BaNiRhAs2 (I-4m2, tetragonal) by r²SCAN => shear modulus 22.7 GPa, Young's modulus 61.4 GPa, Poisson ratio 0.35, density 7.10 g/cm³, hydrostatic bulk modulus 70.3 GPa, universal anisotropy index 2.1
AuGe3Te4 (Amm2) by r2SCAN+rVV10 => shear modulus 22.7 GPa, Young's modulus 60.4 GPa, Poisson ratio 0.33, density 7.66 g/cm³, hydrostatic bulk modulus 58.3 GPa, universal anisotropy index 1.8
Ga2AlTe3 (C2/m, monoclinic) by r2SCAN+rVV10 => shear modulus 13.6 GPa, Young's modulus 34.0 GPa, Poisson ratio 0.25, density 4.92 g/cm³, hydrostatic bulk modulus 18.9 GPa, universal anisotropy index 2.8
Ho2Cu(SO4)2(TeO3)2 (P-1, triclinic) by r²SCAN => shear modulus 37.4 GPa, Young's modulus 93.3 GPa, Poisson ratio 0.25, density 5.62 g/cm³, hydrostatic bulk modulus 59.7 GPa, universal anisotropy index 0.66